Simulation summary

Nb2AlC MAX phase [P63/mmc] (+1.2% shear strain between [1-100] and [11-20]) was studied in r²SCAN, where its mean nearest-neighbor separation equals 2.350 Å, its shortest C–neighbor distance in the first coordination shell equals 2.179 Å and its distance from C to its farthest first-shell neighbor equals 2.190 Å.

Sn2SeO5 [P-421c] (on the lattice of Sn2SO5) was studied in HSE06, where its mean nearest-neighbor separation equals 1.825 Å and its average Se-site bond length (4 nearest neighbors) equals 1.639 Å.

Within r²SCAN, trigonal Nb$_3$Si$_5$C$_8$ [P3m1] (+2.4% uniaxial strain along [1-100], other dimensions held) is found to have a mean nearest-neighbor separation of 1.948 Å, a shortest Si–neighbor distance in the first coordination shell of 1.884 Å and a distance from Si to its farthest first-shell neighbor of 1.968 Å.

tetragonal NiCo$_4$ [I4/mmm] (on the lattice of NiCu4) was studied in r²SCAN, where its mean nearest-neighbor separation equals 2.510 Å and its average Co-site bond length (12 nearest neighbors) equals 2.513 Å.

Within PBEsol, triclinic AgGaCl$_3$Br [P1] (remark: doubtful) is found to have a mean nearest-neighbor separation of 2.277 Å.

W3MoO12 [I4mm] (+2% biaxial strain in the (110) plane, other dimensions held) was studied in HSE06, where its mean nearest-neighbor separation equals 1.812 Å, its shortest O–neighbor distance in the first coordination shell equals 1.692 Å and its distance from O to its farthest first-shell neighbor equals 1.912 Å.

Within r2SCAN+D3(BJ), monoclinic SbAs$_5$S$_3$Se$_6$ [Cm] (+3% uniaxial strain along [100], other dimensions held) is found to have a mean nearest-neighbor separation of 2.455 Å, a shortest S–neighbor distance in the first coordination shell of 2.349 Å and a distance from S to its farthest first-shell neighbor of 3.121 Å.

Within r²SCAN, D022 VAl3 [I4/mmm] (+2% biaxial strain in the (110) plane, other dimensions held) is found to have a mean nearest-neighbor separation of 2.646 Å, a shortest Al–neighbor distance in the first coordination shell of 2.646 Å and a distance from Al to its farthest first-shell neighbor of 2.825 Å.

Within r²SCAN, hexagonal Hf$_3$CdC$_2$ [P6$_3$/mmc] (+2.4% biaxial strain in the (11-20) plane, other dimensions held) is found to have a mean nearest-neighbor separation of 2.427 Å, a shortest Hf–neighbor distance in the first coordination shell of 2.235 Å and a distance from Hf to its farthest first-shell neighbor of 2.400 Å.

orthorhombic TaNiSi$_2$ [Cmcm] (on the lattice of ZrNiSi2) was studied in r²SCAN, where its mean nearest-neighbor separation equals 2.320 Å and its average Ta-site bond length (14 nearest neighbors) equals 2.974 Å.

Within r²SCAN, monoclinic Ca$_3$MgMo$_4$O$_{16}$ [C2] (+3% shear strain between [001] and [010]) is found to have a mean nearest-neighbor separation of 1.886 Å and a shortest Mo–neighbor distance in the first coordination shell of 1.754 Å.

Within PBEsol, orthorhombic La$_4$Co$_3$Zn [Pmm2] (on the lattice of La4Pt3Zn) is found to have a mean nearest-neighbor separation of 2.612 Å and an average Co-site bond length (9 nearest neighbors) of 2.935 Å.

rhombohedral BiSc$_3$O$_6$ [R$\bar{3}$] (on the lattice of YSc3O6) was studied in HSE06, where its mean nearest-neighbor separation equals 2.065 Å and its average Bi-site bond length (6 nearest neighbors) equals 2.338 Å.

cubic VReFe$_4$ [F$\bar{4}$3m] (+2% biaxial strain in the (001) plane, other dimensions held) was studied in PBEsol, where its mean nearest-neighbor separation equals 2.434 Å, its shortest Re–neighbor distance in the first coordination shell equals 2.696 Å and its distance from Re to its farthest first-shell neighbor equals 2.840 Å.

orthorhombic Sr$_3$Zn$_2$Sn$_2$ [Immm] (+3% biaxial strain in the (001) plane, other dimensions held) was studied in r²SCAN, where its mean nearest-neighbor separation equals 2.977 Å, its shortest Zn–neighbor distance in the first coordination shell equals 2.495 Å and its distance from Zn to its farthest first-shell neighbor equals 2.740 Å.

Within PBEsol, tetragonal Dy$_2$CuGa [P4/mmm] (-2.25% uniaxial strain along [001], other dimensions held) (remark: not the ground state) is found to have a mean nearest-neighbor separation of 2.971 Å, a shortest Cu–neighbor distance in the first coordination shell of 2.953 Å and a distance from Cu to its farthest first-shell neighbor of 2.953 Å.